{"formula": "F-decorated O vacancy near the interface of amorphous Al2O3 on amorphous SiO2", "case": "in the amorphous Al2O3, 5.2 Å away from interface 1", "xc": "r²SCAN", "remark": "one site in one model; one charge is only metastable; the glass itself may hold the carrier; includes a wider rearrangement of the stack; the same calculation in HSE06 missed its lab check", "defect level (+1/0) above E_V of a-Al2O3 [eV]": 4.81}